Calculated properties

## ferroelectric Al3Pb5F19
DFT-r2SCAN results
Bader partial charge averaged over Pb sites: 1.65 e
Bader partial charge averaged over Al sites: 2.64 e
Bader partial charge averaged over F sites: -0.85 e

## La4GeAs2 in I-42d
r²SCAN+rVV10 results
Bader partial charge averaged over La sites: 1.35 e
Bader partial charge averaged over Ge sites: -1.87 e
Bader partial charge averaged over As sites: -1.77 e